Computed values

| crystal | symmetry | functional | remark | energy of mixing ΔE$_{mix}$ (reference states: Cd$_{2}$SeSO$_{8}$ and Cu$_{2}$SeSO$_{8}$, both in space group Amm2) [meV atom⁻¹] |
|---|---|---|---|---|
| monoclinic CdCuO$_{8}$SSe | #8 | DFT-LDA | doubtful: it includes the strain energy of another functional's geometry | 8.745 |